Computed values

[the study of a defect (r2SCAN+rVV10, against HSE06's band edges)] MgCd2Te3 in Cc, interstitial Cd: defect's formation energy in mid-gap, under the growth that favours it = 1.28 eV, interstitial's formation energy in mid-gap, from its element = 1.28 eV
[DFT-r2SCAN] Al2SiS in I-42d, (211) surface: surface energy = 0.89 J/m2
[DFT-r2SCAN] Hf2ZrAl in P63/mmc: volume = 21.4 Å³/atom
[DFT-r2SCAN] Zn2IrCa in Pnma: density = 7.96 g/cm³, energy above competing phases = 35 meV/atom, cohesive energy = 3.46 eV/atom, states at Fermi level = 0.40 per eV per atom
[r2SCAN+rVV10] dirubidium molybdate (Rb2MoO4) in Pnma, (112) surface: surface energy = 0.40 J/m2
[DFT-r2SCAN] NiMg16C24 in C2, spin-restricted: formation energy = 0.18 eV/atom
[DFT-r2SCAN] Ni8U in I4/mmm: net magnetic moment = 0.00 μB/atom
[r2SCAN+rVV10, quasi-harmonic to first order] TaBSe in R-3m: thermal expansion along c at 300 K by r2SCAN = 7.5 10⁻⁶/K